[r²SCAN+rVV10] a free-standing (110) film of 8 cation layers cut from monoclinic (P21/c) Hf0.5Zr0.5O2, Hf and Zr in alternate planes, with 3 HF taken up on each face per 38 Å² cell (remark: not checked against measurements): γ_surf (mean of both faces, relative to the crystal and free HF at 0 K) = -0.88 J m-2, ΔE vs. bulk m-phase (P21/c) and free HF at 0 K = -261.6 meV per cation, polymorph energy of the bulk from which the slab was cut, measured from the monoclinic (P21/c) bulk = 0.4 meV per cation, ΔE per adsorbed HF with respect to the clean film (negative when adsorption is favored) = -2.132 eV
[LDA + Kubo-Greenwood on PBEsol geometries] tantalum (Im-3m, No. 229), random substitution of tantalum by niobium, concentration of 25.0 per 100 host sites, no thermal vibrations, isotropic average (remark: spin-orbit coupling, which is left out, would probably raise it): ρ_res = 2.3 uOhm cm, residual resistivity per unit defect concentration = 0.092 μΩ cm per % of sites
[ωB97M-V//ωB97X-D3(BJ)] the gas-phase oxidative addition Ir(hfac)(CO) + CH3CH2I → Ir(C2H5)(hfac)I(CO), hfac: hexafluoroacetylacetonate (remark: this method missed its lab check on transition metals' reaction enthalpies): 298 K reaction enthalpy = -236.0 kJ/mol, Gibbs free energy of the products relative to the reactants at 100 °C and 1 bar = -165.2 kJ/mol, Gibbs free energy of the products relative to the reactants at 200 °C and 1 bar = -145.3 kJ/mol, Gibbs free energy of the products relative to the reactants at 300 °C and 1 bar = -125.5 kJ/mol, Gibbs free energy of the products relative to the reactants at 400 °C and 1 bar = -105.8 kJ/mol
[HISS] monoclinic ZrO2 (P21/c), La on Zr's site, net spin 3 μB at charge +2 and 2 μB at charge +1 (remark: the same atoms are lower as another defect; such values missed their lab check): classical (Franck-Condon) emission energy for radiative electron capture at charge +2 = 3.81 eV
[HSE06 ΔSCF on r²SCAN geometries] non-crystalline In–Ga–Zn oxide with [In]:[Ga]:[Zn] = 2:1:3, O atom (neighbours Zn at 1.83 Å (which has 4 O), Zn at 1.87 Å (4 O), In at 2.08 Å (5 O)), pristine, quenched model 7 (remark: not checked against measurements; a learned potential made the glass): O 1s core-level shift (CLS) from the mean O binding energy in the pristine film = -0.69 eV
[r²SCAN] rearranged form of amorphous InGaZnO4 with OH, then modified (OH replaced by F: 3.4 per nm²), recoil ejection of InF from the surface, kick along the outward normal to the group InF as a whole, which has 4 In-O and 1 In-F bonds to the surface and whose In lies 1.99 Å below the highest atom, 1.16 nm² cell at 0 K (remark: a learned potential made the glass): average Bader charge on the bonded O neighbours prior to recoil = -1.28 e
[r²SCAN+rVV10] clean SrO-terminated (001) surface of tetragonal SrTiO₃, etch step F2(g) → 2 F (each on 2 Sr) (F2 breaking its F-F bond), A = 1.21 nm² per surface cell (remark: not checked against measurements): product energy with respect to the separated reactants = -4.60 eV
[B3LYP-D4/C-PCM] TS1 of Zr-O bond cleavage in the ZrO₂ cluster model ZrF₃-OZr(OH)₃ by H₂O₂ in water, with the O-O bond of H₂O₂ retained, 3 further explicit waters, etchant at 1 mol/L, a path on which the metal first binds the new group; at this point: Zr-O forms: magnitude of the imaginary wavenumber = 109 cm^-1, bond angle between the attacking and departing groups = 70 degrees